At the r²SCAN on HSE06 geometries level, a defect pair of Cl incorporated on the C sublattice and Al incorporated on the Si sublattice in 4H-SiC (4H polytype, charge -1, spin 1/2, on the hexagonal site of C and the quasi-cubic site of Si, about C1 symmetry, nucleus: C with 4 Si at 1.83 to 1.90 Å, 1.83 Å from the atom with the most spin) (remark: in a test radical the isotropic part was over 25% off the all-electron value) shows a ¹³C isotropic hyperfine parameter a_iso of 30.1 MHz and an axial component b of the carbon-13 hyperfine tensor (A∥ = a + 2b) of 2.28 MHz.